Calculated properties

crystal; case; method; remark; result
polar Pca2₁ HfO2 with cation-site fractions of 12.5% Ga and 12.5% Ta; zero stress, one Hf24Ga4Ta4O64 special quasirandom structure (SQS); r²SCAN; not checked against measurements; "lattice parameter a 5.337 angstrom; b-axis lattice parameter 4.975 angstrom; c-axis length 5.035 angstrom"
amorphous Ga2O3; "O atom (bonded to 3 Ga; 3.46 Å from the defect) at an O vacancy (charge 0; the missing O was bonded to 3 Ga; nearest metals Ga at 1.3 Å, Ga at 1.8 Å, Ga at 1.9 Å, Ga at 3.2 Å and Ga at 3.4 Å)"; LAK on r2SCAN geometries; "such values missed their lab check; a learned potential made the glass; includes a lasting rearrangement of the glass"; oxygen-17 quadrupolar coupling C_Q 5.72 MHz
amorphous InGaZnO4 (cooled at 3 K/ps); "In atom (bonded to 6 O; 3.71 Å from the defect) at interstitial H (charge -1; as H on metal; nearest metals In at 1.9 Å, In at 2.0 Å, Ga at 2.7 Å, Ga at 2.8 Å and Zn at 3.0 Å)"; r²SCAN; "not checked against measurements; a learned potential made the glass; usually not the lowest form at this charge; without the cell's charged background, about 0.2 eV higher per unit of positive charge; with the core hole its sign may differ"; "initial-state In 1s binding energy relative to the average for indium in the defect-free film -0.02 eV; defect-induced initial-state shift in the In 1s binding energy of the same atom -0.06 eV"
180°-twisted heterobilayer of SnS2 atop ZrS2 with the stacking sequence AbC AcB; anion positions in capital letters, lowest plane first, strained to remove the lattice mismatch; r2SCAN+rVV10; not checked against measurements; "spacing of the atomic planes bounding the van der Waals gap 3.030 angstrom; potential step (top vacuum minus bottom vacuum) 31.9 mV; interlayer shear mode of rigid layers 19.1 cm⁻¹; rigid-layer LBM frequency 36.1 cm⁻¹; electron transfer from the bottom layer to the top layer -0.38 ×10¹² cm⁻²"
W(CH3NCH2)_ads → W_ads + CH3NCH2_ads on tungsten (110); -; harmonic transition-state theory on optB88-vdW//rev-vdW-DF2; the same calculation in rev-vdW-DF2 missed its lab check on barriers; "log10(kf/s⁻¹) at 200 °C 8.1; log10(kf/s⁻¹) at 300 °C 9.1; log10(kf/s⁻¹) at 400 °C 9.7; log10 of the reverse reaction rate per site in s⁻¹ at unit coverages and 300 °C 6.1"
AlMe2Cl adsorbed on bare diamond(100), with symmetric dimers (2×1); coverage 0.99 per nm², reacted: split into AlCH2Cl (on C), CH3 (on C) and H (on C), 1 Al-C and 1 C-H bonds opened; RPBE-D3//r2SCAN+rVV10; "the same calculation in r2SCAN+rVV10 missed its lab check; counts from the monomer, though the vapour can be largely dimers; other products may be lower"; reactive adsorption energy E_ads vs. gas-phase adsorbate (more negative = stronger binding) -6.33 eV
amorphous In-Ga-Zn oxide (In:Ga:Zn = 4:2:3); "Zn atom (bonded to 3 O; to 4 O without the defect; 2.62 Å from the defect) at an O vacancy holding one H (charge +1; as H on metal; the missing O was bonded to 2 In and 2 Zn; nearest metals In at 2.0 Å, Zn at 2.2 Å, In at 2.3 Å, Zn at 2.6 Å and In at 3.4 Å)"; r²SCAN; "such values missed their lab check; a learned potential made the glass"; "⁶⁷Zn quadrupolar coupling constant C_Q 54.5 MHz; quadrupolar asymmetry parameter ηQ 0.35"
SiCl4 on OH/H-terminated GaAs(110), one OH per top Ga and one H per top As; intact molecule, surface coverage 0.74 nm^-2; ωB97M-V//r2SCAN+rVV10; "not checked against measurements; the surface is metastable, as it has a lower form; at best metastable, as a reacted form is lower in r2SCAN+rVV10"; adsorption energy, negative when adsorption is favourable -0.65 eV